DFT results

PBE0-D3(BJ) on r²SCAN+rVV10 geometries run on amorphous Si42C10O64 cell representing H-free SiOC with 9 at.% C, reaction Si-O + CH3OH → Si-OCH3 + H-O of one molecule with one Si-O bond, attack on Si bonded to 3 O and 1 C, cleaving one typical 1.67 Å bond to O that bridges 2 Si at 131° (remark: barely checked against measurements; the glass is a bond-switching model; other bonds change too; probably about 0.2 eV too low, to judge by coupled cluster on molecules; includes the molecule's move from another atom, where it may react more easily) finished: reaction barrier measured from the molecule's most stable state beside the bond = 2.37 eV